DFT results

r2SCAN gives Zn24Ga23AsO24N24 (Cm, monoclinic) a formation energy of -1.1 eV/atom.
r2SCAN predicts that ScTi2Sn (Cmcm, orthorhombic) has a formation energy of -0.4 eV/atom.
r2SCAN predicts that Ca3NiSn3 (C2/m, monoclinic) has a formation energy of -0.6 eV/atom.
r2SCAN predicts that Sr4PtO6 (R-3c, rhombohedral) has a formation energy of -2.5 eV/atom.
r2SCAN predicts that NaInTe2 (I-42d, tetragonal) has a formation energy of -0.8 eV/atom.
r2SCAN+rVV10 gives La2Ti3O9 (C2/m) a formation energy of -3.6 eV/atom.
r2SCAN predicts that ThOTe (P4/nmm, tetragonal) has a formation energy of -2.9 eV/atom.
r2SCAN gives Mn4FeGe (Cm, monoclinic) a formation energy of 0.0 eV/atom.
r2SCAN+rVV10 predicts that Zn5Al2S8 (I-4m2, tetragonal) has a formation energy of -1.1 eV/atom.
r2SCAN+U gives Ca2Nd2FeNb3O14 (P2/c, monoclinic) a formation energy of -3.2 eV/atom.
r2SCAN gives Zr3GeAs5 (Pm) a formation energy of -0.9 eV/atom.
HSE06 gives GdCuS2 (P21/c, monoclinic) a formation energy of -1.6 eV/atom.
HSE06+D3 predicts that CuInTeS (Cc, monoclinic) has a formation energy of -0.5 eV/atom.
HSE06 predicts that YTa7O19 (P-6c2) has a formation energy of -3.0 eV/atom.
r2SCAN predicts that Dy2Ir3Al9 (Cmcm, orthorhombic) has a formation energy of -0.9 eV/atom.
r2SCAN predicts that Y4HfN5 (Immm) has a formation energy of -2.0 eV/atom.
r2SCAN gives Mo3Al2Si4 (C2) a formation energy of -0.4 eV/atom.
r2SCAN gives LaThCo4 (F-43m, cubic) (non-spin-polarized) a formation energy of 0.1 eV/atom.
r2SCAN predicts that Tb2Ir2Pb (C2/c) has a formation energy of -0.8 eV/atom.
r2SCAN gives Ti24Ge8C17 (P-6m2, hexagonal) (non-spin-polarized) a formation energy of -0.9 eV/atom.
r2SCAN gives Hf5TiN6 (C2/m, monoclinic) a formation energy of -1.9 eV/atom.
r2SCANh gives Bi8OsSb3S16Br4 (P-1) a formation energy of -0.4 eV/atom.
r2SCAN+rVV10 gives Sr2AuP (P21/m) a formation energy of -1.1 eV/atom.
r2SCAN predicts that TiNb5C6 (C2/m, monoclinic) has a formation energy of -0.7 eV/atom.
r2SCAN+rVV10 gives CuMgInTe3 (Cm, monoclinic) a formation energy of -0.5 eV/atom.
r2SCAN predicts that CaCu2O3 (Pmmn, orthorhombic) has a formation energy of -1.6 eV/atom.
r2SCAN predicts that PrEuRuH6 (F-43m) has a formation energy of -0.6 eV/atom.
r2SCAN+rVV10 gives Sr3SiO (Pnma, orthorhombic) a formation energy of -1.5 eV/atom.
r2SCAN predicts that Sr6NbO8 (Fm-3m, cubic) has a formation energy of -3.0 eV/atom.
r2SCAN predicts that Sc3SbSe2 (Immm) has a formation energy of -1.6 eV/atom.
r2SCAN predicts that Bi3InS6 (R3m, rhombohedral) has a formation energy of -0.5 eV/atom.
r2SCAN gives Pt8Ga7Sn8Sb (F-43m) a formation energy of -0.5 eV/atom.